Computed values

α-cristobalite SiO2(101) with 4.9 single silanols per nm², band of the antisymmetric deformation of CH3 bonded to C (8 modes per cell) at the reacting site after the step O-SiMe3* + [AlMe2(OiPr)]2 → O-Al2Me3(OiPr)2* + SiMe4 (earlier: SiMe3(NMe2) binds at O-H and loses NMe2 as HNMe2), 1.6 nm² cell
functional: rev-vdW-DF2
remark: such values missed their lab check in r2SCAN+rVV10; the product may have lower forms
intensity-weighted average harmonic wavenumber: 1445 cm⁻¹